Simulation summary

Formula	Symmetry	Theory	Remark	E_f [eV atom⁻¹]	experimental value
Al₆Pt₄RhRu	#139	BEEF-vdW	-	-0.93	-
VGeW	#107	GGA-PBEsol	-	-0.08	-
In2Al4N3P3	Cm	r²SCAN	-	-0.69	-
TaMoN2	Cmc21	PET-OMAD-S (machine-learned potential)	-	-0.99	-
AlNb₃CN	#164	r2SCAN+SOC	-	-0.78	-
Pt₂InSi₂	#12	DFT-LDA	doubtful: it includes the strain energy of another functional's geometry	-0.53	-
W₂Si	#164	BEEF-vdW	-	0.21	-
NbZr₂C₂	#15	PET-OMat-S (machine-learned potential)	-	-0.72	-
ZnPt₂Sc	#139	DFT-LDA	-	-1.04	-
AlLa₃	#221	HSE	doubtful: it includes the strain energy of another functional's geometry	-0.20	-
ZnCd₃S₂Te₂	#160	GGA-PBEsol	-	-0.50	-
Mn₃V₂Si	#166	SevenNet-l3i5 (machine-learned potential)	-	-0.38	-
Al₂ZnGeN₄	#6	r²SCAN	-	-0.93	-
AsSe3S2F	P1	BEEF-vdW	doubtful: it relaxed to a cell whose proportions differ from the given one's by over 8%	-0.40	-
In2Ga2STe3	Pm	PET-MAD-S 1.6+D3(BJ) (machine-learned potential)	-	-0.49	-
SnHg2MgTe4	I-4	HSE	-	-0.36	-
PtHf	#11	MACE-MPA-0 (machine-learned potential)	-	-1.14	PtHf (phase not stated): formation enthalpy -226.7 kJ/mol (crystal structure not reported)
GaIrTiSr	#216	HSE	-	-0.17	-
AlZnPd₂	#123	HSE	-	-0.90	-
In₂Pd	#225	r²SCAN	-	-0.48	-
Al₂Pt₂LaIn	#164	rev-vdW-DF2	-	-0.83	-
NbAgCs₂Se₄	#70	HSE	-	-1.10	-
NiPt5Fe2	I4/mmm	BEEF-vdW	-	-0.19	-
LiGeP₂	#122	MACE-MPA-0 (machine-learned potential)	-	-0.14	-
CuSbTe	#15	GGA-PBEsol	-	-0.01	-
YB₂C₂	#127	MS-B86bl	-	-0.50	-
Zn₃Mg₂S₂Te₃	#160	r2SCAN+rVV10	-	-0.88	-
Y₆P₃TeSe₂	#12	vdW-DF3-opt1	-	-1.81	-
TaAl2W3	P4/mmm	DFT-LDA	-	0.07	-
Hf₄C₃N	#123	rSCAN	doubtful: it includes the strain energy of another functional's geometry	-1.39	-
GaAl₂N₂As	#156	MS-B86bl	-	-0.54	-
Pt₂Mg	#189	DFT-LDA	-	-0.58	-